Within r2SCAN, against HSE06's band edges, H_i in AgBe2GaTe4 [I-4, tetragonal] is found to have a donor ionisation energy (EC − ED) of 0.71 eV, an acceptor transition level relative to the valence band maximum of 0.81 eV, a deepest defect level measured from the nearest band edge of 0.71 eV and a formation energy of H_i⁺ at the VBM of 1.22 eV.

Within r2SCAN, Ti8Ta3C11 [I4/mmm, tetragonal] is found to have a modulus of rigidity (G) of 217 GPa and an elastic modulus of 519 GPa.

Within HSE06, Bi2Hf5Ti17O48 [P2, monoclinic] is found to have a V/N of 10.9 Å³ per atom.

Within r2SCAN, MnCoAs2 [P-6m2, hexagonal] is found to have an enthalpy of formation of -0.31 eV atom⁻¹.

Within r2SCAN, YB2C [Pbam, orthorhombic] is found to have a compression modulus of 185 GPa.

Within r2SCAN, Pt4Ge3 [I-43d, cubic] is found to have a V/N of 18.2 Å³ per atom.

cadmium indium selenide (CdIn2Se4) [P-42m, tetragonal] was studied in DD-RSH-CAM with spin-orbit coupling, where its calculated DD-RSH-CAM minimum direct gap minus fundamental gap equals 0.00 eV.

Within band alignment in G0W0 (on r2SCAN's bands), the KLaTe2(10-14) surface [R-3m, rhombohedral] (remark: about 0.5 eV less on a face of like energy) is found to have a G0W0 ionization potential of 5.66 eV and a one-shot GW electron affinity at the most stable facet of 2.99 eV.